DFT results

- short-circuited IrAl(110)/HfO2(001)/IrAl(110) capacitor with a ferroelectric Pca2_1 film, 8 cation layers thick, CsCl-type IrAl strained to match the film, abrupt interfaces, single domain, polarization referenced to cubic fluorite: PBEsol on r²SCAN+rVV10 geometries (remark: the same calculation in r2SCAN+rVV10 missed its lab check; sensitive to the k-mesh; includes any change in the interface's bonding) electron barrier change ΔΦn upon polarization switching (away from the electrode minus toward it) -0.01 eV
- 4H-SiC (P63mc) with Al on 0.781% of the Si sites (3.8×10²⁰ cm⁻³), periodic array of neutral dopants, site beside 4 C (hexagonal), at the undoped r2SCAN lattice, site symmetry 3m, no spin-orbit coupling: TASK on r²SCAN geometries (remark: the same calculation in HSE06 missed its lab check; another form is close in energy, and other methods may prefer it) theoretical Eg(doped) − Eg(undoped), taken between host-like band edges -0.041 eV
- one platinum atom on free-standing graphene with a six-atom hole (one ring) whose 6 rim atoms each carry one fluorine atom: HSE06+rVV10 on r²SCAN+rVV10 geometries (remark: the same calculation in r2SCAN+rVV10 missed its lab check; a lower state that displaces an atom of the sheet isn't counted) E_bind at the most favourable binding site, free-atom reference, positive when bound 2.03 eV, energy at the most stable site relative to an adatom on the pristine sheet -0.43 eV
- Si2H6(ads) → SiH3SiH2(ads) + H(ads) on Ir(111) at a F precoverage of 13.6 nm⁻², periodic surface cell of 1.03 square nanometres: optB88-vdW//rev-vdW-DF2 (remark: not checked against measurements; an adsorbed state may be short-lived; it may split as it lands) surface reaction energy ΔE, each adsorbate in its own cell -0.02 eV
- free-standing (110) film of 11 cation layers cut from zinc blende (F-43m) ZnO, indices defined for lattice constants 4.5, 4.5, 4.5 Å, nothing adsorbed: one-shot HSE06 on r²SCAN+rVV10 orbitals and geometries (remark: not checked against measurements) surface energy γ (mean of both faces) 1.0 J/m^2, formation energy E_f with respect to bulk wurtzite (P63mc) 193.2 meV per cation, energy of the crystal that it was cut from relative to the bulk wurtzite (P63mc) phase 22.6 meV per cation
- amorphous Ga2O3 (a-Ga2O3), O atom (bonded to 3 Ga; 2.52 Å from the defect) at an O vacancy (charge +2; the missing O was bonded to 3 Ga; nearest metals Ga at 2.2 Å, Ga at 2.4 Å, Ga at 2.7 Å, Ga at 3.4 Å and Ga at 3.5 Å): HSE06 on r²SCAN geometries (remark: such values missed their lab check; a learned potential made the glass) NQCC C_Q for ¹⁷O 4.94 MHz
- clean W(110), surface W atom (bonded to 10 W, and to 2 C and Hf of the adsorbate; 0.1 Å above the adsorbate-free surface's top heavy atom) beside reacted HfCp2Me2 (split into C10H10Hf (on W) and 2 × CH3 (on W)), θ = 0.88 nm⁻²: PBEsol ΔSCF on r²SCAN+rVV10 geometries (remark: its lab check passed, but had no case like this; other products may be lower) W 4f7/2 core-level binding energy relative to EF (calibrated against one experimental peak) 31.31 eV, W 4f7/2 core-level shift with respect to the substrate line -0.08 eV
- amorphous In-Ga-O with In:Ga = 3:1, In atom (bonded to 6 O; 3.31 Å from the defect) at interstitial H (charge -1; as a hydroxyl; nearest metals In at 2.6 Å, In at 2.6 Å, In at 3.2 Å, Ga at 3.2 Å and In at 3.3 Å): DFT-r2SCAN (remark: such values missed their lab check, which had only other elements; a learned potential made the glass; it may ionize in a larger cell; metals trap two of the electrons, and in HSE06 such forms are almost never as stable as charge +1) C_Q(¹¹⁵In) 149 MHz, asymmetry parameter η of the electric field gradient tensor 0.47